Sr3ZrHfTiO9 [Amm2, no. 38], at 10 GPa
functional: LDA
calculated Eg (direct): 2.897 eV

PbMgSeTe [P3m1]
functional: revPBE
mh* (harmonic average over directions): 0.472 m_e

Li2TaSbO6 [R3, no. 146]
functional: PBEsol
V/N: 10.4 Å³ per atom

Li2Mn3O6 [P-1, no. 2]
functional: PBE+U
net spin moment: 0.00 μ_B/atom